DFT results

At the r2SCAN on HSE06 geometries level, Mo on In's site next to interstitial F in bixbyite In2O3 in Ia-3 (charge +1, spin 1/2, on the In site with 6 O at a mean 2.19 Å, about C1 symmetry, nucleus: In with 6 O at 2.12 to 2.25 Å, 3.37 Å from the atom with the most spin) shows a quadrupole coupling eQVzz/h of ¹¹⁵In of 124 MHz and a net spin on the atom (in its Voronoi cell) of 0.005 electrons.